Computed values

Within HSE06, an atomically thin sheet of rhombohedral CdPSe₃ in No. 148 (1-layer) is found to have an ionization potential (IP) of 6.25 eV.